Calculated properties

Crystal & Symmetry & Functional & Result \\
\hline
SrCa4Au2 & P2_1/m, no. 11 & r2SCAN meta-GGA & average QTAIM atomic volume of Sr 26.7 Å^3; average QTAIM atomic volume of Ca 21.6 Å^3; average QTAIM atomic volume of Au 57.9 Å^3 \\
Ca6PtAs2 & P-62m & r2SCAN+rVV10 & average QTAIM atomic volume of Ca 15.8 Å^3; average QTAIM atomic volume of Pt 54.0 Å^3; average QTAIM atomic volume of As 43.9 Å^3 \\
CsRaPSe4 & P2_1/m, no. 11 & r2SCAN+rVV10 & average QTAIM atomic volume of Cs 39.6 Å^3; average QTAIM atomic volume of Ra 31.2 Å^3; average QTAIM atomic volume of P 14.6 Å^3; average QTAIM atomic volume of Se 37.7 Å^3 \\
D022 VAl3 & I4/mmm, no. 139 & r2SCAN meta-GGA & average QTAIM atomic volume of V 14.7 Å^3; average QTAIM atomic volume of Al 14.3 Å^3 \\
Ru2OF5 & P3_121, no. 152 & r2SCAN meta-GGA & average QTAIM atomic volume of Ru 11.4 Å^3; average QTAIM atomic volume of O 12.3 Å^3; average QTAIM atomic volume of F 12.3 Å^3 \\
Sc8CuIn3 & P6_3mc, no. 186 & r2SCAN meta-GGA & average QTAIM atomic volume of Sc 14.2 Å^3; average QTAIM atomic volume of Cu 33.3 Å^3; average QTAIM atomic volume of In 39.9 Å^3 \\
Y8IrCu2 & C2/m, no. 12 & r2SCAN meta-GGA & average QTAIM atomic volume of Y 21.1 Å^3; average QTAIM atomic volume of Ir 45.0 Å^3; average QTAIM atomic volume of Cu 35.4 Å^3 \\
CaScTiIr2 & I-4m2, no. 119 & r2SCAN meta-GGA & average QTAIM atomic volume of Ca 14.1 Å^3; average QTAIM atomic volume of Sc 10.9 Å^3; average QTAIM atomic volume of Ti 11.9 Å^3; average QTAIM atomic volume of Ir 32.4 Å^3 \\
C10H4AgN2S8 & Pnnm, no. 58 & r2SCAN+rVV10 & average QTAIM atomic volume of Ag 21.6 Å^3; average QTAIM atomic volume of C 10.4 Å^3; average QTAIM atomic volume of N 20.2 Å^3; average QTAIM atomic volume of H 5.1 Å^3; average QTAIM atomic volume of S 22.1 Å^3 \\
BaMnGe2S6 & C2/c, no. 15 & r2SCAN meta-GGA & average QTAIM atomic volume of Ba 26.2 Å^3; average QTAIM atomic volume of Mn 12.4 Å^3; average QTAIM atomic volume of Ge 13.2 Å^3; average QTAIM atomic volume of S 28.6 Å^3 \\
Zr2AuGa3 & Fmmm, no. 69 & r2SCAN meta-GGA & average QTAIM atomic volume of Zr 15.3 Å^3; average QTAIM atomic volume of Au 23.3 Å^3; average QTAIM atomic volume of Ga 17.8 Å^3 \\
Sr2BeSi2O7 & P-42_1m, no. 113 & r2SCAN meta-GGA & average QTAIM atomic volume of Sr 16.4 Å^3; average QTAIM atomic volume of Be 1.4 Å^3; average QTAIM atomic volume of Si 2.9 Å^3; average QTAIM atomic volume of O 15.7 Å^3 \\
CsZnInI4 & P2_1/m, no. 11 & r2SCAN+rVV10 & average QTAIM atomic volume of Cs 41.2 Å^3; average QTAIM atomic volume of Zn 14.6 Å^3; average QTAIM atomic volume of In 32.0 Å^3; average QTAIM atomic volume of I 49.7 Å^3 \\
Ba3Au3Zn8 & Immm & r2SCAN meta-GGA & average QTAIM atomic volume of Ba 28.9 Å^3; average QTAIM atomic volume of Au 28.5 Å^3; average QTAIM atomic volume of Zn 19.6 Å^3 \\
Zr2TiRh2In3 & Amm2 & r2SCAN meta-GGA & average QTAIM atomic volume of Zr 14.6 Å^3; average QTAIM atomic volume of Ti 11.4 Å^3; average QTAIM atomic volume of Rh 22.1 Å^3; average QTAIM atomic volume of In 23.1 Å^3 \\
NbNi2Zn & P4/mmm, no. 123 & r2SCAN meta-GGA & average QTAIM atomic volume of Nb 13.8 Å^3; average QTAIM atomic volume of Ni 13.0 Å^3; average QTAIM atomic volume of Zn 11.4 Å^3 \\
Ti7Pd & I4/mmm, no. 139 & r2SCAN meta-GGA & average QTAIM atomic volume of Ti 15.5 Å^3; average QTAIM atomic volume of Pd 26.6 Å^3 \\
Ca4GdO(BO3)3 & Cm, no. 8 & r2SCAN meta-GGA & average QTAIM atomic volume of Ca 11.8 Å^3; average QTAIM atomic volume of Gd 14.9 Å^3; average QTAIM atomic volume of B 1.6 Å^3; average QTAIM atomic volume of O 15.8 Å^3 \\
Y2NiAuC & P4/mmm & r2SCAN meta-GGA & average QTAIM atomic volume of Y 15.0 Å^3; average QTAIM atomic volume of Ni 16.3 Å^3; average QTAIM atomic volume of Au 31.0 Å^3; average QTAIM atomic volume of C 13.7 Å^3 \\
La2Pd5Ge & I4mm & r2SCAN meta-GGA & average QTAIM atomic volume of La 20.3 Å^3; average QTAIM atomic volume of Pd 20.4 Å^3; average QTAIM atomic volume of Ge 19.5 Å^3 \\
C2H8Br2Si2 & Pbca, no. 61 & r2SCAN+rVV10 & average QTAIM atomic volume of Si 5.9 Å^3; average QTAIM atomic volume of C 12.2 Å^3; average QTAIM atomic volume of H 9.8 Å^3; average QTAIM atomic volume of Br 38.3 Å^3 \\
BiFe6O2(PO4)6 & Pm, no. 6 & r2SCAN+U & average QTAIM atomic volume of Bi 18.0 Å^3; average QTAIM atomic volume of Fe 8.0 Å^3; average QTAIM atomic volume of P 2.8 Å^3; average QTAIM atomic volume of O 15.1 Å^3 \\
MnSbO & P4/nmm, no. 129 & r2SCAN+rVV10 & average QTAIM atomic volume of Mn 11.5 Å^3; average QTAIM atomic volume of Sb 32.4 Å^3; average QTAIM atomic volume of O 14.3 Å^3 \\
Ti4NbMn & C2/m, no. 12 & r2SCAN meta-GGA & average QTAIM atomic volume of Ti 12.9 Å^3; average QTAIM atomic volume of Nb 22.5 Å^3; average QTAIM atomic volume of Mn 21.3 Å^3 \\